First-principles data

When SiIOC(CH3)(CHC(CH3)(O)) adsorbed on Si-terminated CoSi2(111) is calculated with rev-vdW-DF2, the Bader net charge Q$_{ads}$ is -1.19 e, the work function change upon adsorption at one adsorbate per 1.12 nm² is -0.42 eV and the largest harmonic frequency of the adsorbed species is 3034 1/cm.

We ran r2SCAN+rVV10 on HfCp(NMe2)3 adsorbed on bare amorphous InGaZnO4 (adsorbed as the whole molecule, 0.86 per square nanometre) (remark: one small patch, and a learned potential made the glass) and found that its sum of the net atomic Bader charges over the adsorbate is 0.26 e and its vacuum-level change caused by the adsorbate is -1.30 eV.